## LiCoSe$_{2}$ in No. 164
DFT-r2SCAN results
total magnetic moment per atom: 0.00 Bohr magnetons per atom

## LiZrS$_{2}$ in No. 166
DFT-r2SCAN results
ΔH$_{f}$: -1.76 eV per atom

## ordered Ge$_{0.5}$Si$_{2.5}$P$_{2}$ in No. 44
DFT-r2SCAN results
largest principal effective mass of holes: 6.14 m_e
VB1–VB2 splitting at the VBM: 0.81 eV
smallest splitting between the lowest and next conduction bands near the conduction band minimum: 0.25 eV
closest approach in energy of the top valence band to the next lower band around the VBM: 0.68 eV
energy separation between the CBM and the opposite-spin conduction band edge: 0.00 eV
energy separation between the VBM and the opposite-spin valence band edge: 0.00 eV

## half-Heusler MgCuBi in F-43m
r²SCAN+rVV10 results
density: 7.77 g/cm^3
signed distance to the hull of all other phases (positive above): 28 meV per atom
E$_{coh}$: 2.98 eV per atom
density of states at the Fermi level: 0.15 per eV per atom